orthorhombic SnTi₃, at 4 gigapascals / OFR2 / density of states within about 0.2 eV of the Fermi energy: 0.910 states/eV per atom
AlRu₇ in I4/mmm, no. 139 / r²SCAN / density of states within about 0.2 eV of the Fermi energy: 1.069 states/eV per atom
B₄Fe₂Zr in Immm, no. 71, using the TaFe₂B₄ cell parameters / PBEsol / density of states within about 0.2 eV of the Fermi energy: 0.648 states/eV per atom / degree of spin polarisation around EF: -63.02 % / largest local spin magnetic moment μ_spin: 1.140 μ_B
AsBa₄Se₃ in Pm3̄m, no. 221 / r²SCAN / density of states within about 0.2 eV of the Fermi energy: 0.574 states/eV per atom / G_VRH: 19.43 GPa / isotropic Young's modulus in the Voigt–Reuss–Hill (VRH) scheme: 49.70 GPa / single-crystal elastic constant C11: 79.14 GPa / single-crystal elastic constant C12: 16.64 GPa / single-crystal elastic constant C44: 14.00 GPa
AlC₂Nb₆Sn in Fm3̄m, no. 225 / r²SCAN / density of states within about 0.2 eV of the Fermi energy: 1.433 states/eV per atom
Ge₂Y in P6/mmm, no. 191 / HSE06 / density of states within about 0.2 eV of the Fermi energy: 0.393 states/eV per atom / average band velocity magnitude at EF: 8.487 10⁵ m/s
YNi2B2C in I4/mmm, +3% shear strain between [001] and [100] / revTPSS / density of states within about 0.2 eV of the Fermi energy: 0.500 states/eV per atom
full-Heusler LuNi₂Sn / PBEsol / density of states within about 0.2 eV of the Fermi energy: 0.642 states/eV per atom / average band velocity magnitude at EF: 3.962 10⁵ m/s / G_VRH: 47.67 GPa / isotropic Young's modulus in the Voigt–Reuss–Hill (VRH) scheme: 127.9 GPa / single-crystal elastic constant C11: 186.8 GPa / single-crystal elastic constant C12: 108.8 GPa
CoNi₇ in Fm3̄m, no. 225 / optB86b-vdW / density of states within about 0.2 eV of the Fermi energy: 1.602 states/eV per atom / degree of spin polarisation around EF: -79.53 % / largest local spin magnetic moment μ_spin: 1.692 μ_B
TaSn2S4Se2 in C2/m / r²SCAN+rVV10 / density of states within about 0.2 eV of the Fermi energy: 0.247 states/eV per atom
Cu₂NiTi in P2₁/m, no. 11 / r²SCAN / density of states within about 0.2 eV of the Fermi energy: 0.599 states/eV per atom
Mo2Al3 in I4/mmm, +1.2% biaxial strain in the (001) plane / rSCAN / density of states within about 0.2 eV of the Fermi energy: 0.456 states/eV per atom
Br₆KMo in R3̄m, no. 166, using the RbMoBr₆ cell parameters / AM05 / density of states within about 0.2 eV of the Fermi energy: 0.691 states/eV per atom / degree of spin polarisation around EF: 98.86 % / largest local spin magnetic moment μ_spin: 0.839 μ_B
CuSb₂Sn in I4̄2d, no. 122 / HSE06 / density of states within about 0.2 eV of the Fermi energy: 0.453 states/eV per atom
FePt5Zn4 in P4/mmm / rVV10 / density of states within about 0.2 eV of the Fermi energy: 0.400 states/eV per atom / degree of spin polarisation around EF: -35.30 % / G_VRH: 62.73 GPa / isotropic Young's modulus in the Voigt–Reuss–Hill (VRH) scheme: 167.7 GPa / single-crystal elastic constant C11: 282.9 GPa / single-crystal elastic constant C12: 94.50 GPa
Al₂GaPd₃Zr₃ in Amm2, no. 38 / PBEsol / density of states within about 0.2 eV of the Fermi energy: 0.444 states/eV per atom
CoNiPt₂ in P6̄m2, no. 187 / WC / density of states within about 0.2 eV of the Fermi energy: 1.266 states/eV per atom / degree of spin polarisation around EF: -68.63 % / largest local spin magnetic moment μ_spin: 1.946 μ_B
AuHgS in Cmcm, no. 63 / optPBE-vdW / density of states within about 0.2 eV of the Fermi energy: 0.676 states/eV per atom
CoFe₂ in P3̄m1, no. 164, -2.4% biaxial strain parallel to (0001) / r²SCAN / density of states within about 0.2 eV of the Fermi energy: 0.379 states/eV per atom / average band velocity magnitude at EF: 6.147 10⁵ m/s / degree of spin polarisation around EF: -34.33 % / largest local spin magnetic moment μ_spin: 2.824 μ_B / M_orb for the most magnetic atomic species: 0.052 μ_B / elastic strain energy: 18.43 meV per atom
La₃NiO in Pm3̄m, no. 221 / HSE06 / density of states within about 0.2 eV of the Fermi energy: 0.699 states/eV per atom
AgSr₂Tl in P2₁/m, no. 11 / r²SCAN / density of states within about 0.2 eV of the Fermi energy: 0.737 states/eV per atom / G_VRH: 6.61 GPa / isotropic Young's modulus in the Voigt–Reuss–Hill (VRH) scheme: 18.37 GPa / Poisson's ratio (Voigt–Reuss–Hill average): 0.389 / longitudinal acoustic velocity (polycrystalline average): 2.477 km/s / transverse sound velocity vt of the polycrystalline aggregate: 1.057 km/s
Bi₃CoCu in P6₃mc, no. 186 / PBEsol / density of states within about 0.2 eV of the Fermi energy: 0.754 states/eV per atom
NdIr2Cd in Pmma, on the lattice of NdCo2Cd / PBEsol / density of states within about 0.2 eV of the Fermi energy: 0.683 states/eV per atom
CuNpOP in P4/nmm, no. 129, under uniaxial strain of +1.6% in the [001] direction / r²SCAN / density of states within about 0.2 eV of the Fermi energy: 0.910 states/eV per atom / degree of spin polarisation around EF: 92.26 % / largest local spin magnetic moment μ_spin: 3.238 μ_B